Calculated properties

crystal; symmetry; functional; result
SrZrO₃; R-3c; GW (G₀W₀@r2SCAN); computed band gap 5.87 eV
KInBr₂; R-3m; r2SCAN+rVV10; net magnetic moment 0.00 μB/atom
Mg₂Sb; F-43m; r2SCAN; "width of the clear window above the lowest plasmon 0.00 eV; width of the hyperbolic range of photon energy 0.00 eV; chroma C* 17; lightness L* 76; redness a* -2; yellowness b* -17"
Pr₂Os₃B₅; C2; r2SCAN; formation energy -0.29 eV/atom